DFT results

DFT-LDA run on SnHfSe₂Te₂, two-dimensional structure, -1.5% biaxial strain in its plane finished: theoretical Eg = 0.00 eV
revPBE run on In3AlO6 (R3) finished: electron effective mass = 0.20 m0